- a single Co adatom on Al(111) with Ag in a quarter of its top layer: transition-state theory on r2SCAN+rVV10 (remark: not checked against measurements; a lower site may have been missed; the adatom is metastable, as it's lower once it enters or rearranges the surface; functionals disagree on its spin; the added element's arrangement is assumed; the prefactor is assumed, and may be tenfold off) rate per path of exchange with a surface atom (25 °C) 49 s⁻¹, rate per path of exchange with a surface atom (100 °C) 7400 s⁻¹, rate per path of exchange with a surface atom (250 °C) 2.3e+06 s⁻¹, rate per path of exchange with a surface atom (400 °C) 5.4e+07 s⁻¹
- InAlP2 (P-4m2) with O replacing 6.25% of the P atoms, i.e. 1.4×10²¹ O atoms per cm³, ordered alloy, periodic array of neutral dopants, at the undoped r2SCAN lattice, no spin-orbit coupling: TASK on r2SCAN geometries (remark: not checked against measurements; other states lie between the host-like edges; the band edge that is followed isn't the host's outermost in this method) computed change in the band gap on doping (between the host-like band edges) 0.270 eV
- o-HfO2 [Pca21], Y incorporated on the Hf sublattice next to Ta incorporated on the Hf sublattice, charge +1, spin 1/2, about C1 symmetry, nucleus: Hf with 7 O at 2.05 to 2.21 Å, 2.15 Å from the atom with the most spin: r2SCAN on HSE06 geometries (remark: the electron may be partly the host's own) net spin on the atom (in its Voronoi cell) -0.016 electrons
- amorphous multicomponent oxide with In, Ga and Zn cations in a mole ratio of 1:3:2, Zn atom (bonded to 4 O; 2.44 Å from the defect) at interstitial H (charge +1; as a hydroxyl; nearest metals Zn at 2.2 Å, Zn at 2.4 Å, In at 2.6 Å, Zn at 2.6 Å and Ga at 2.9 Å): LAK on r2SCAN geometries (remark: such values missed their lab check; a learned potential made the glass) quadrupole coupling C_Q of ⁶⁷Zn 13.8 MHz
- gas-phase dissociative electron attachment e⁻ + BF3(PMe3) → BF2(PMe3)⁻ (as loosely held pieces) + F: CCSD(T)//ωB97X-D3(BJ) (remark: not checked against measurements) thermochemical threshold energy at 0 K 6.46 eV
- Ta4N3 [I4/mmm], interstitial Os, vacancy-ordered rock-salt structure: r2SCAN (remark: not checked against measurements; the ideal crystal is unstable in this method) solution energy (against bulk Os) 7.11 eV
- amorphous Ga-Zn mixed oxide with a molar Ga-to-Zn ratio of 1:5, O atom (bonded to 4 Zn; 2.84 Å from the defect) at an O vacancy with one H 2.8 Å away (charge -1; as H on metal; the missing O was bonded to 1 Ga and 2 Zn; the metals nearest to the vacant site are Zn at 1.5 Å, Ga at 1.6 Å, Zn at 1.9 Å, Zn at 3.2 Å and Zn at 3.5 Å): r2SCAN (remark: such values missed their lab check; a learned potential made the glass; metals trap two of the electrons, and in HSE06 such forms are almost never as stable as charge +1; the sign means little, as η is near 1) quadrupole coupling C_Q of ¹⁷O -2.12 MHz, field-gradient asymmetry η 0.92
- cleavage of the Al–Sb bond by HCl in water for the AlCl2(H2O)-SbH2 cluster model of AlSb, 3 further explicit waters, etchant at 1 mol/L, its parts already together, direct path with no adduct: r2SCAN-D4/SMD//B3LYP-D4 (remark: this method missed its lab check; includes the metal's uptake of water; the metal may hold too few waters) Gibbs energy of the reactant complex relative to the separated reactants (25 °C) 3.2 kJ/mol, Gibbs energy of the first transition state relative to the separated reactants (H transfer, 25 °C) 23.1 kJ/mol, Gibbs energy of the intermediate relative to the separated reactants (with the bond whole and no new group other than water on the metal, 25 °C) -62.4 kJ/mol, Gibbs energy of the second transition state relative to the separated reactants (Al-Cl forms and Al-Sb breaks, 25 °C) 0.2 kJ/mol, Gibbs energy of the product complex relative to the separated reactants (25 °C) -83.8 kJ/mol
- Ti2N [P42/mnm], Zn incorporated on the N sublattice, rich limits set by the pure elements or spontaneous vacancies, ignoring other compounds: RPBE on r2SCAN geometries (remark: not checked against measurements) solution energy (Ti-rich, Zn from bulk Zn) 3.08 eV, solution energy (N-rich, Zn from bulk Zn) 6.64 eV
- amorphous InGaZnO4, Ga atom (bonded to 4 O; to 5 O without the defect; 2.02 Å from the defect) at an O vacancy with one H 2.3 Å away (charge +1; as H on metal; the missing O was bonded to 1 In, 1 Ga and 2 Zn; the metals nearest to the vacant site are Ga at 2.0 Å, Zn at 2.2 Å, Zn at 2.4 Å, In at 3.0 Å and Ga at 3.1 Å): r2SCAN (remark: not checked against measurements; a learned potential made the glass; without the cell's charged background, about 0.2 eV higher per unit of positive charge; with the core hole its sign may differ) initial-state Ga 1s binding-energy shift (relative to its element's mean in the defect-free film) 0.19 eV, initial-state Ga 1s binding-energy shift (relative to the same atom without the defect) 0.30 eV
- F diffusion along the coincidence interface of Rh(111) with Si-terminated 3C-SiC(111), matched at 4:3 surface cells, rotated by 30°, SiC strained by 0.7% and 0.7%: r2SCAN (remark: this method missed its lab check; an idealized interface) energy of the substitutional F above the most stable state of F there 0.00 eV, energy of the pair of substitutional F and a vacancy on Rh sites above the most stable state of F there 0.28 eV, energy of the interstitial F above the most stable state of F there 1.30 eV
- amorphous Ga-Zn mixed oxide with a molar Ga-to-Zn ratio of 1:1, O atom (bonded to 3 Ga; 3.60 Å from the defect) at interstitial H (charge -1; as H on metal; nearest metals Zn at 1.6 Å, Zn at 2.0 Å, Zn at 3.2 Å, Ga at 3.2 Å and Zn at 3.5 Å): r2SCAN (remark: not checked against measurements; a learned potential made the glass; usually not the lowest form at this charge; without the cell's charged background, about 0.2 eV higher per unit of positive charge; with the core hole its sign may differ) initial-state O 1s binding-energy shift (relative to its element's mean in the defect-free film) 0.75 eV, initial-state O 1s binding-energy shift (relative to the same atom without the defect) 0.10 eV
- OH-functionalized 4H-SiC(0001) with one group per top-layer Si atom, band of the O-H stretch of weakly hydrogen-bonded OH bonded to Mo and Si (2 modes per cell) at the reacting site after the step O-H* + MoO2Cl2 → O-MoO2Cl* + HCl, 1.0 nm² cell: PBEsol (remark: not checked against measurements; an idealized termination; the product may have lower forms; rough, from few k-points) infrared intensity (per cell, summed over both in-plane directions) 840 km/mol
- gas-phase protolysis Pt(MeCp)(CH3)2I + HI → Pt(MeCp)(CH3)I2 + CH4: ωB97M-V//ωB97X-D3(BJ) (remark: this method missed its lab check on activation energies) transition-state enthalpy at 298 K (relative to the separated reactants, singlet path, step 2 of 2) 103.8 kJ/mol
- β-Ga2O3 [C2/m], Li on Ga's site next to a vacancy of O, on the O site with 3 Ga neighbours at a mean 1.91 Å and the Ga site with 6 O neighbours at a mean 2.00 Å, net spin 1 μB at charge -1 and 0 μB at charge -2, in a metastable form at charge -2: DD-r2SCAN + one-dimensional multiphonon theory with HSE06 coupling (remark: one charge is never the lowest (negative U); one vibration describes it poorly; the host also self-traps holes; from an extrapolated curve; other routes probably dominate; such values missed their lab check badly, and real capture can be far faster) direct multiphonon capture cross-section at 300 K (hole capture at charge -2) 2e-24 cm²
- elementary step Mo(PF3)4* → Mo(PF3)3* + PF3* over Mo/Si-terminated MoSi2(110) (tetragonal phase): RPBE//rev-vdW-DF2 (remark: an earlier saddle may be higher; no saddle was found on the path) energy of the proposed path's top above the adsorbed reactant 0.43 eV
- short-circuited metal-ferroelectric-metal capacitor with (001)-oriented Pca21 Hf0.5Zr0.5O2 and TaC(110) electrodes, 8 cation planes thick, ordered alloy, rock-salt TaC strained to fit the film, abrupt single-domain model, polarization counted from cubic fluorite: PBEsol on r2SCAN+rVV10 geometries (remark: the same calculation in r2SCAN+rVV10 missed its lab check; includes any change in the interface's bonding) change in the electron barrier on polarization switching (pointing away from the electrode minus toward it) 1.13 eV
- orthorhombic antipolar Hf0.25Zr0.75O2 (space group No. 61, Pbca) containing scandium on 12.5% of its cation sites and charge-balancing oxygen vacancies on 3.12% of its O sites, stress-free, one quasi-random Zr21Hf7Sc4O62 cell: LDA (remark: not checked against measurements) computed band gap (counting any defect levels) 3.6 eV
- gas-phase dissociation Co(CO)2(NO)(NMe3)⁻ (in loosely held pieces) → Co(CO)2(NMe3)⁻ + NO: ωB97M-V//ωB97X-D3(BJ) (remark: not checked against measurements; the double hybrid and the other functionals disagree; spin-contaminated) dissociation energy at 0 K 2.16 eV
- alpha-Al2O3, vanadium incorporated on the Al sublattice, charge -1, spin 3/2, about C3 symmetry, nucleus: Al with 6 O at 1.81 to 1.98 Å, 3.52 Å from the atom with the most spin, mean of 3 alike: r2SCAN on HSE06 geometries (remark: the isotropic part lacks core polarization) isotropic ²⁷Al hyperfine coupling a 3.78 MHz, axial ²⁷Al hyperfine coupling b (A∥ = a + 2b) 0.55 MHz
- aqueous oxidation of the Si-Si bond of SiH(OSiH3)(SiH3)-SiH3 (a cluster model of silicon's native oxide) by H2SO5, 3 further explicit waters, etchant at 1 mol/L, its parts already together, multistep oxidation: LC-ωPBE-D3(BJ)/SMD//B3LYP-D4 (remark: this method missed its lab check; the change with temperature is unreliable) log10 of the Eyring rate per bond in s⁻¹ (80 °C, 1 mol/L of preassociated etchant) -6.7, log10 of the Eyring rate per bond in s⁻¹ (130 °C, 1 mol/L of preassociated etchant) -5.4
- GaAs(110) with a single OH on each outermost Ga and a single H on each outermost As, recoil ejection of H from the surface, kick along the outward normal to the H atom, which has 1 H-O bond to the surface and is outermost, 1.35 nm² cell at 0 K, one trajectory after a recoil of 6.189 eV: r2SCAN molecular dynamics gain in potential energy (at 1.63 fs) 1.57 eV, gain in potential energy (at 3.69 fs) 3.69 eV, gain in potential energy (at 7.06 fs) 4.70 eV, gain in potential energy (at 12.51 fs) 5.07 eV, gain in potential energy (at 19.84 fs) 5.23 eV
- As-site-doped AlAs (F-43m) with 6.8×10²⁰ Se atoms per cm³ (3.12% of that sublattice), periodic array of neutral dopants, at the undoped r2SCAN lattice, no spin-orbit coupling: r2SCAN (remark: not checked against measurements) shift of the valence band edge on doping (aligned at the host's cores) -0.058 eV, spectral weight kept by the valence band edge 98 %, share of the valence band edge on Se 1.2 %, shift of the conduction band edge on doping (aligned at the host's cores) -0.044 eV, spectral weight kept by the conduction band edge 98 %, share of the conduction band edge on Se 2.6 %
- SiCl/Ti5Si3(0001), Si/Ti-terminated surface, 1.44 nm² cell: r2SCAN+rVV10//rev-vdW-DF2 (remark: not checked against measurements; at best metastable in rev-vdW-DF2; run without spin, with rev-vdW-DF2's change with spin added; the program warned about an electronic state) mean formation energy per adsorbate (5.6 per nm², against SiH4(g), HCl(g) and H2(g)) -1.55 eV
- O vacancy with added NH near the interface of nitrided SiO2 on the polar faces of 4H-SiC, 0.9 Å into the amorphous SiO2 from interface 1, the Si face, (0001), of 4H-SiC against nitrided SiO2: HISS (remark: one site in one model; one charge is only metastable; the passivant doesn't stay bonded at the defect; includes a wider rearrangement of the stack; the same calculation in HSE06 missed its lab check) transition level above valence band of 4H-SiC (0/-1) 4.11 eV
- an O vacancy near the interface of amorphous SiO2 on amorphous InGaZnO4 (model 2), 0.5 Å into the amorphous InGaZnO4 from interface 2: r2SCAN (remark: one site in one model; a metastable level in HSE06; the glass itself may hold the carrier; the defect moves or rebonds away from this site; the same calculation in HSE06 missed its lab check) transition level above valence band of amorphous InGaZnO4 (+1/0) 0.37 eV
- luzonite-type Ga0.75Al0.25As, Bi incorporated on the Ga sublattice, an ordered alloy: G0W0@r2SCAN + r2SCAN relaxation energies (remark: spin-orbit coupling matters here, and is left out; not converged with the cell's size; not checked against measurements) transition level above valence band (+1/0) 0.87 eV
- LuAl2 [Fd-3m], Lu monovacancy next to the O interstitial: r2SCAN relaxation volume (192-site supercell) 1.7 Å³, distance from the defect atom to the nearest Al atom 1.85 Å, distance from the O defect atom to the center of the vacant site 1.89 Å, Bader charge of the O defect atom -1.71 e
- NbOI2-type TiOI2 monolayer, in a form with no polar shift, on the polar form's lattice: HSE06 on r2SCAN+rVV10 geometries (remark: not checked against measurements) energy relative to the polar form 332.17 meV per 8-atom cell
- amorphous In-Zn oxide (In:Zn = 1:2), O atom (bonded to 2 In and 3 Zn; 2.96 Å from the defect) at interstitial H (charge -1; as H on metal; nearest metals Zn at 1.6 Å, Zn at 1.7 Å, In at 2.8 Å, Zn at 2.8 Å and Zn at 3.3 Å): HSE06 on r2SCAN geometries (remark: such values missed their lab check; a learned potential made the glass; usually not the lowest form at this charge) quadrupole coupling C_Q of ¹⁷O -3.28 MHz
- gas-phase dissociation MgCp(CF3)⁻ → Mg(CF3)⁻ + Cp: ωB97M-V//ωB97X-D3(BJ) (remark: not checked against measurements) dissociation energy at 0 K 2.41 eV
- one additional B atom incorporated in an amorphous WSi2 matrix, in one cell, at the highest saddle of the easiest endless path, with nearby atoms Si 1.96, W 2.08, W 2.13, W 2.18 Å away, without zero-point energy: RPBE on rescaled r2SCAN geometries (remark: not checked against measurements; for H in metallic glasses such barriers are mostly above the measured ones; a learned potential made the glass) activation energy of permeation (per atom, from α-rhombohedral B) 1.94 eV